Simulation summary

amorphous form of InGaZnO4, O atom (bonded to 1 Ga and 3 Zn at 1.93 to 2.13 Å), sample 4, generated by quenching, no defect introduced | r2SCAN (remark: such values missed their lab check; a learned potential made the glass) | oxygen-17 quadrupolar coupling C_Q: -1.62 MHz | electric-field-gradient (EFG) asymmetry η: 0.26
amorphous In-Ga-Zn-O (In:Ga:Zn = 2:1:1), O atom (bonded to 1 In, 1 Ga and 1 Zn; 3.74 Å from the defect) at interstitial H (charge +1; as a hydroxyl; nearest metals In at 2.6 Å, In at 2.7 Å, In at 2.7 Å, Zn at 2.8 Å and Ga at 3.2 Å) | LAK on r2SCAN geometries (remark: such values missed their lab check; a learned potential made the glass) | oxygen-17 quadrupolar coupling C_Q: 4.64 MHz
amorphous In-Ga-Zn-O (In:Ga:Zn = 2:2:1), O atom (bonded to 3 In; 3.91 Å from the defect) at interstitial H (charge -1; as H on metal; nearest metals In at 1.9 Å, In at 2.0 Å, In at 2.2 Å, Zn at 2.9 Å and Ga at 3.2 Å) | HSE06 on r2SCAN geometries (remark: such values missed their lab check; a learned potential made the glass; usually not the lowest form at this charge) | oxygen-17 quadrupolar coupling C_Q: 4.62 MHz